Computed values

At the r2SCAN0 level, alpha-Sb<sub>2</sub>Te<sub>3</sub> shows an elastic constant C<sub>33</sub> of 17.7 GPa, an elastic constant C<sub>44</sub> of 6.5 GPa and an elastic constant C<sub>66</sub> of 26.7 GPa.